Calculated properties

ordered InAs₀.₇₅P₀.₂₅ in Pmm2, #25, (010) surface; r2SCAN+rVV10; surface energy: 0.71 J/m²
AcSeS in Pnma, (010) surface; r²SCAN; surface energy: 0.63 J/m²